Simulation summary

According to PBEsol on HSE06 geometries, an N dangling bond (backed by two Si and one Ga) (charge 0; spin moment 1 μB; 1.2 Å into the amorphous Si3N4 from the interface at the Ga face (0001) of GaN; nearest its centre are N at 0.0 Å, Si at 1.7 Å and Si at 1.8 Å) in a stack of slab of GaN with Si3N4-covered polar faces (remark: atoms' shifts narrowly missed their lab check; one small model of the interface; the carrier is trapped on other atoms nearby) has a defect-induced initial-state Ga 2p core-level shift for one atom 3.2 Å from the defect center of -0.07 eV, a defect-induced initial-state Si 2p core-level shift for one atom 3.3 Å from the defect center of -0.09 eV, a defect-induced initial-state N 1s core-level shift for one atom 3.5 Å from the defect center of -0.10 eV and a defect-induced initial-state Ga 2p core-level shift for one atom 3.6 Å from the defect center of -0.05 eV.
According to PBEsol on HSE06 geometries, an In vacancy with added 2 H (charge +1; 1.5 Å into the amorphous In3GaZn2O8 from the interface; nearest its centre are Zn at 1.3 Å, O at 1.3 Å and H at 1.6 Å) in a stack of amorphous Al2O3 on amorphous In3GaZn2O8 (remark: atoms' shifts narrowly missed their lab check; one small model of the interface; includes a wider rearrangement of the stack) has a defect-induced initial-state Ga 2p core-level shift for one atom 3.9 Å from the defect center of 0.40 eV, a defect-induced initial-state O 1s core-level shift for one atom 4.3 Å from the defect center of -0.44 eV, a defect-induced initial-state Al 2p core-level shift for one atom 4.4 Å from the defect center of 0.39 eV, a defect-induced initial-state O 1s binding-energy shift for one atom 4.6 Å from the defect center (lower-valued of 2 site types at that distance) of 0.31 eV, an initial-state contribution to the defect-induced O 1s binding-energy shift ΔEB of an individual atom 4.6 Å from the defect center (algebraically higher of 2 distinct shifts at that distance) of 0.52 eV and a defect-induced initial-state O 1s core-level shift for one atom 5.2 Å from the defect center of -0.05 eV.
According to PBEsol on HSE06 geometries, a Ga dangling bond (backed by three N) (charge 0; spin moment 1 μB; 0.7 Å into the GaN from the interface; nearest its centre are Ga at 0.0 Å, N at 2.0 Å and N at 2.0 Å) in a stack of SiO2 on GaN(1-100) (remark: atoms' shifts narrowly missed their lab check; one small model of the interface) has a defect-induced initial-state Ga 2p core-level shift for one atom 0.0 Å from the defect center of 0.19 eV, a defect-induced initial-state N 1s binding-energy shift averaged over 2 atoms 2.0 Å from the defect center (lower-valued of 2 site types at that distance) of 0.01 eV, an initial-state contribution to the defect-induced N 1s binding-energy shift ΔEB of an individual atom 2.0 Å from the defect center (algebraically higher of 2 distinct shifts at that distance) of 0.14 eV, a defect-induced initial-state O 1s core-level shift for one atom 3.0 Å from the defect center of 0.18 eV, a defect-induced initial-state Si 2p core-level shift for one atom 3.0 Å from the defect center of 0.05 eV and an initial-state ΔBE(Ga 2p) due to the defect (avg. of 6 atoms, 3.2 Å from defect center) of 0.01 eV.